Simulation summary

* Mg8Ir2MnCu (P422): LAK (remark: not the ground state; doubtful: it includes the strain energy of another functional's geometry) ΔE_f -0.23 eV atom⁻¹